Simulation summary

With MACE-MPA-0+D3(BJ) (machine-learned potential), we obtain for MgZnSn2O6 (Cm) an isotropic shear modulus μ (Hill approximation) of 23.71 GPa, a polycrystalline Young's modulus (Hill) of 65.77 GPa, a polycrystalline Poisson's ratio ν (Hill average) of 0.387, a longitudinal acoustic velocity (polycrystalline average) of 4.712 km/s, a transverse wave speed c_T in a polycrystalline solid of 2.021 km/s and a θ_D from elastic constants of 296.1 K. Calculations on anatase-type zirconia with PBEsol yield a softest optical mode frequency at q = 0 (negative if unstable) of 126.9 cm^-1, an average ε_∞ of 4.477, a n_∞ (orientational average) of 2.116 and a birefringence (n_e − n_o) of -0.048. In experiments on ZrO2 (baddeleyite, P21/c), the size of the birefringence is 0.07 (single crystal, at 589 nm). In experiments on ZrO2 (phase not stated), the electronic permittivity is 4.8 (from refractive index squared) and the refractive index is 2.2 (average index).